Calculations on ordered Sr0.5Ca0.5O (space group R-3m) ((0001) plane strained biaxially by +2%) with TASK yield a mean electron mass of 0.58 m_e.